DFT results

DFT (PBEsol) run on Na3BrI2 (P1), Cm order with 56% unlike pairs finished: energy difference ΔE with respect to the Imm2 ordered configuration = 0.016 meV per atom
r2SCAN meta-GGA run on Ti-In compound Ti₅In₃ (Cmmm) finished: average DOS within approximately ±0.2 eV of the Fermi level = 1.076 states/eV per atom
DFT (PBEsol) run on Nb-Cu compound NbCu₂ (P6/mmm) finished: E_form = -0.03 eV/atom
DFT (PBEsol) run on titanium cobalt nickel silicide (TiCo₂NiSi₅) (P3m1) finished: bulk modulus = 179 GPa
DFT (PBEsol) run on Ni₂NbTaTi₂Ge₁₀ (I4/mmm) finished: lowest zone-center optical phonon frequency (negative if imaginary) = -90.12 cm⁻¹
DFT (PBEsol) run on zirconium tin nitride (Zr₃SnN) (Cmcm) finished: lowest zone-center optical phonon frequency (negative if imaginary) = 99.74 cm⁻¹
AK13 run on Cd₅OTe₄ (I-4m2), at 2 GPa finished: hole effective mass (harmonic mean over directions) = 0.995 m_0
r2SCAN+rVV10 run on Ge₂C₃ (Imm2) finished: average DOS within approximately ±0.2 eV of the Fermi level = 0.138 states/eV per atom
r2SCAN meta-GGA run on Cr₂MnGeS₆ (R3), R3 order with 75% unlike pairs finished: net magnetic moment μ = 1.05 Bohr magnetons per atom
MACE-MPA-0 (machine-learned potential) run on Fe4CoAl2 (R-3m) finished: GH = 85.13 GPa, aggregate Young's modulus Y (VRH) = 215.0 GPa, stiffness matrix element C11 = 293.9 GPa, stiffness matrix element C12 = 105.3 GPa, stiffness matrix element C13 = 66.03 GPa, stiffness matrix element C33 = 299.1 GPa
N12 run on titanium chromium manganese oxide (TiCr₂MnO₈) (Cm) finished: max. atomic spin moment ms = 2.615 Bohr magnetons
DFT (PBEsol) run on Ta-W-Ni-Al compound TaWNiAl₅ (Pmm2) finished: E_form = -0.24 eV/atom
HLE17 run on Ni-Pt-Al compound Ni₂PtAl₃ (P3m1), +0.5% biaxial strain in the (10-10) plane finished: average DOS within approximately ±0.2 eV of the Fermi level = 0.435 states/eV per atom
DFT (PBEsol) run on Zn2InSb2 (P-3m1) finished: lowest zone-center optical phonon frequency (negative if imaginary) = 38.41 cm⁻¹
DFT (PBEsol) run on NbRb₃Se₃Te (Cmc2₁), Cm order with 40% unlike pairs finished: E_form = -0.99 eV/atom
r2SCAN meta-GGA run on ruthenium indium boride (Ru₃In₂B₂) (Cmmm) finished: average DOS within approximately ±0.2 eV of the Fermi level = 0.532 states/eV per atom, GH = 62.89 GPa, aggregate Young's modulus Y (VRH) = 170.2 GPa, VRH Poisson's ratio = 0.353, polycrystalline longitudinal elastic wave velocity vl = 5.254 km/s, isotropic aggregate VS = 2.503 km/s